Computed values

With PBE0, we obtain for CoSb₃ skutterudite (remark: without LO-TO splitting) a highest Γ-point phonon frequency of 285 cm⁻¹. Experiment gives CoSb3 (Im-3) a highest zone-centre phonon of 275 cm⁻¹ (skutterudite, infrared-active Fu mode, far-infrared reflection).
With vdW-DF-cx, we obtain for spinel HgCr₂S₄ (remark: without LO-TO splitting) a highest Γ-point phonon frequency of 376 cm⁻¹.